| Crystal | Symmetry | System | Functional | Remark | Result |
|---|---|---|---|---|---|
| TiSi2 | Fddd, #70 | random substitution of silicon by carbon, concentration 18% on the silicon sublattice, 11.9 per 100 sites overall, frozen ions, orientationally averaged | r²SCAN + Kubo-Greenwood on PBEsol geometries | not checked against measurements; the lattice partly rebuilt itself on relaxing | ρ0 167 μΩ·cm; residual resistivity per unit defect concentration 14 μΩ cm per % of sites |
| bare GaAs(110) | - | Cl atom (in ClMoO2; bonded to Mo) of the adsorbed product of the step MoO2Cl2 → MoO2Cl* + Cl*, coverage 0.74 per nm² | r²SCAN on r²SCAN+rVV10 geometries | the product may have lower forms; less sure, as electrons probably drifted into a level that the hole pulls down | Cl Bader charge (core-hole state, incl. hole charge) 0.11 e; Bader electron gain ΔN of the adsorbate in response to core ionization (overestimates the transferred charge) 0.57 |
| freestanding (10-10)-oriented α-Al2O3 (corundum structure, R-3c) film 12 cation layers thick | - | top and bottom surfaces each with 2 H2O added per 62 Å², Miller indices of the 4.8 × 4.8 × 13.0 Å cell | r²SCAN+rVV10 | not checked against measurements | Δd_1,2/d_bulk (cation layers counted from the surface, average of both surfaces) -1.4 %; Δd_2,3/d_bulk (cation layers counted from the surface, average of both surfaces) 2.9 %; Δd_3,4/d_bulk (cation layers counted from the surface, average of both surfaces) -0.8 %; Δd_4,5/d_bulk (cation layers counted from the surface, average of both surfaces) 0.3 %; Δd_5,6/d_bulk (cation layers counted from the surface, average of both surfaces) -0.2 %; Δd_6,7/d_bulk (cation layers counted from the surface, average of both surfaces) 0.2 % |
| gas-phase dissociative electron attachment e⁻ + GeMe3(SiMe3) → GeMe2(SiMe3) + CH3⁻ | - | - | ωB97M-V//ωB97X-D3(BJ) | not checked against measurements | thermodynamic energy threshold E_thr at 0 K 3.22 eV |
| rearranged amorphous Si3N4 with NH2 and NH groups | - | one impact of a neutral 15 eV Ar atom, incident along the normal, aimed at a point 0.1 Å from the highest Si atom, on a line that passes 0.60 Å from H 0.7 Å above the top and 0.66 Å from N at the top, slab at 0 K, at the moment of the greatest force on the projectile | r²SCAN molecular dynamics | one trajectory, not a mean; a learned potential made the glass | force acting on the projectile 12.4 eV/Å; separation between the projectile and its nearest N neighbour 1.92 angstrom; projectile depth d below the host's uppermost atom (d < 0 above it) -1.48 angstrom |
| gaseous hydroxytrimethylsilane (SiMe3(OH)) | - | O atom (bonded to H and Si), free molecule | HSE06 ΔSCF on r²SCAN+rVV10 geometries | - | vacuum-referenced O 1s core-level binding energy calibrated against one experimental peak 538.09 eV; O 1s chemical shift referenced to the oxygen atom bonded to 2 H in the free H2O molecule -1.81 eV |
| CH3NH* → CH2NH* + H* on the Si-terminated tetragonal WSi2(112) surface | - | - | harmonic transition-state theory on r²SCAN+rVV10//rev-vdW-DF2 | the same calculation in rev-vdW-DF2 missed its lab check on barriers | log10 of the forward rate constant in s⁻¹ at 200 °C -0.5; log10 of the forward rate constant in s⁻¹ at 300 °C 1.6; log10 of the forward rate constant in s⁻¹ at 400 °C 3.1; 300 °C reverse rate constant per site at unit coverages, log10(k/s⁻¹) 3.3 |
| amorphous Ga-Zn oxide (Ga:Zn = 2:1) | - | O atom (bonded to 3 Ga; 2.53 Å from the defect) at interstitial H (charge -1; as H on metal; nearest metals Ga at 1.7 Å, Ga at 1.8 Å, Ga at 3.2 Å, Ga at 3.3 Å and Ga at 3.6 Å) | HSE06 on r²SCAN geometries | such values missed their lab check; a learned potential made the glass; usually not the lowest form at this charge; includes a lasting rearrangement of the glass | C_Q (e²qQ/h) of ¹⁷O 6.23 MHz |
| gaseous HfCl3(OiPr) | - | name: trichloro(isopropoxo)hafnium | ωB97X-D3(BJ) | - | Hirshfeld charge on Hf 0.70 e; Hirshfeld charge on each Cl atom -0.20 e; isopropoxide ligand charge (Hirshfeld) -0.09 e |
| Mg-doped polar orthorhombic ZrO2 (Pca2₁) with Mg on 3.12% of cation sites and charge-compensating vacancies on 1.56% of O sites | - | uniform cation-plane-crossing switching path through Pbcm (oxygen crosses), (111) film, ε_biax = +1%, one quasirandom Zr31MgO63 cell | DFT-PBEsol | the same calculation in r2SCAN+rVV10 missed its lab check; real films switch at far lower fields | Ec (intrinsic, max. path slope, forward) 15.1 MV/cm; ideal coercive field from the steepest point of the switching energy profile, backward 14.3 MV/cm |
| the reaction NH* → H* + N* on Rh(111) | - | - | harmonic transition-state theory on rev-vdW-DF2 | this method missed its lab check on barriers | log10 of the forward rate constant in s⁻¹ at 200 °C 2.4; log10 of the forward rate constant in s⁻¹ at 300 °C 4.3; log10 of the forward rate constant in s⁻¹ at 400 °C 5.7; 300 °C reverse rate constant per site at unit coverages, log10(k/s⁻¹) 3.9 |
| free-standing (112) slab of tetragonal (P42/nmc) ZrO2 with 5 cation layers | - | clean slab with symmetry constraints, indexed to a 3.6 × 3.6 × 5.2 Å bulk cell | r²SCAN+rVV10 | not checked against measurements; keeps its phase only while its symmetry is held; the k-mesh can miss a band edge | bulk-referenced electron affinity (average of the two surfaces) 1.96 eV |